HfB₂ (hafnium diboride) (#191), Fe diffusing by the vacancy mechanism, on Hf's site, paired with a vacancy of Hf | DFT (r2SCAN) | Bader charge of Fe (at the transition state): 0.53 e | magnetic moment of Fe (at the transition state): 2.74 μB | relaxation volume (at the transition state): 0.0 Å³ | shortest Fe-B distance (at the transition state): 2.26 Å | shortest Fe-Hf distance (at the transition state): 2.57 Å